Simulation summary

According to r²SCAN, Rb₃Y₁₈Sn₄Se₁₇ in Cm has a formation energy from the elements of -1.8 eV per atom.
At the HSE06 level, CaPo in P6₃/mmc shows a formation energy from the elements of -1.6 eV per atom.
At the r²SCAN level, Sc3Cu2ZnN in Fd-3m shows a formation energy from the elements of -0.8 eV per atom.
At the r2SCAN+rVV10 level, Sr₄Cu₃Sb₄S₁₂ in P1 shows a formation energy from the elements of -1.0 eV per atom.